First-principles data

Task: estimate the RPBE//rev-vdW-DF2 result for the reaction CCHCCHCO* → CHCCHC* + CO* on Ru(0001).
Answer: E_TS − E_IS, with the adsorbed reactant as initial state 0.68 eV

Q: What does r2SCAN+rVV10//rev-vdW-DF2 give for the decomposition of surface-bound CH3NH2 to surface-bound CH3NH and hydrogen adatom on Mo(321) (remark: the same calculation in rev-vdW-DF2 missed its lab check)?
A: The E_TS − E_IS, with the adsorbed reactant as initial state is 0.63 eV and the transition-state energy referenced to the vapor-phase reactant is -0.86 eV.